TiFeCoGa in F4̄3m was studied in DFT-r2SCAN, where its electrons per atom (filled shells, Ti 3d) equals 2.9, its band centre from the valence band top (filled shells, Ti 3d) equals -2.63 eV, its electrons per atom (filled shells, Fe 3d) equals 7.0, its band centre from the valence band top (filled shells, Fe 3d) equals -1.80 eV, its electrons per atom (filled shells, Co 3d) equals 7.9 and its band centre from the valence band top (filled shells, Co 3d) equals -2.28 eV.
Within r2SCAN+rVV10, AgAuCl4 in C2/c is found to have an electrons per atom (filled shells, Ag 4d) of 9.9, a band centre from the valence band top (filled shells, Ag 4d) of -1.69 eV, an electrons per atom (filled shells, Au 5d) of 9.0, a band centre from the valence band top (filled shells, Au 5d) of -4.50 eV, an electrons per atom (filled shells, Cl 3p) of 5.4 and a band centre from the valence band top (filled shells, Cl 3p) of -2.91 eV.
ScTiGe in P6̄2m was studied in DFT-r2SCAN, where its electrons per atom (filled shells, Ge 4p) equals 3.4 and its band centre from the Fermi level (filled shells, Ge 4p) equals -2.65 eV.
Within DFT-r2SCAN, BiScO₃ in C2/m is found to have an electrons per atom (filled shells, Bi 6s) of 1.7, a band centre from the valence band top (filled shells, Bi 6s) of -8.40 eV, an electrons per atom (filled shells, Bi 6p) of 1.4, a band centre from the valence band top (filled shells, Bi 6p) of -3.74 eV, an electrons per atom (filled shells, Sc 3d) of 1.2 and a band centre from the valence band top (filled shells, Sc 3d) of -3.09 eV.
Mg₁₂CuIn₃ in P4/mmm was studied in DFT-r2SCAN, where its electrons per atom (filled shells, Cu 3d) equals 9.8, its band centre from the Fermi level (filled shells, Cu 3d) equals -2.94 eV, its electrons per atom (filled shells, In 5s) equals 1.7, its band centre from the Fermi level (filled shells, In 5s) equals -5.61 eV, its electrons per atom (filled shells, In 5p) equals 3.6 and its band centre from the Fermi level (filled shells, In 5p) equals -2.50 eV.
Sc₂ZrSb₃ in I4/mmm was studied in r2SCAN+rVV10, where its electrons per atom (filled shells, Sc 3d) equals 1.9, its band centre from the Fermi level (filled shells, Sc 3d) equals -2.55 eV, its electrons per atom (filled shells, Zr 4d) equals 3.0, its band centre from the Fermi level (filled shells, Zr 4d) equals -2.88 eV, its electrons per atom (filled shells, Sb 5s) equals 1.6 and its band centre from the Fermi level (filled shells, Sb 5s) equals -9.91 eV.
Within DFT-r2SCAN, Rh2HfAl in P4/mmm is found to have an electrons per atom (filled shells, Rh 4d) of 8.4, a band centre from the Fermi level (filled shells, Rh 4d) of -3.49 eV, an electrons per atom (filled shells, Hf 5d) of 2.8, a band centre from the Fermi level (filled shells, Hf 5d) of -3.75 eV, an electrons per atom (filled shells, Al 3p) of 2.2 and a band centre from the Fermi level (filled shells, Al 3p) of -4.24 eV.
Cs₃CdMn₂Cl₉ in P3̄m1 was studied in r2SCAN+U+rVV10, where its electrons per atom (filled shells, Cl 3p) equals 5.7 and its band centre from the valence band top (filled shells, Cl 3p) equals -1.70 eV.